crystal, system, functional, remark, stable charge across the gap of In0.5Ga0.5As [e]
"As dangling bond backed by one each of As, Ga and In, with S in the As position, near the interface of Al2O3 on As-terminated In0.5Ga0.5As(001)", "within In0.5Ga0.5As at 1.3 Å from interface 2, formed by Al2O3 and the lower In0.5Ga0.5As(001) surface terminated by arsenic", DFT-r2SCAN, one site in one model; shallow levels aren't counted, 0.00